HfO2 (Pca21), Sr on Hf's site next to Ta on Hf's site by HSE06 hybrid DFT (remark: Sr_Hf–Ta_Hf(-7) may not be converged; some electrons of Sr_Hf–Ta_Hf(-7) may be the host's own; some electrons of Ta_Hf(-5) may be the host's own; Ta_Hf(-5) may not be converged) → binding energy (positive if they attract) (Sr_Hf(-2) + Ta_Hf(-5) → Sr_Hf–Ta_Hf(-7)) -1.17 eV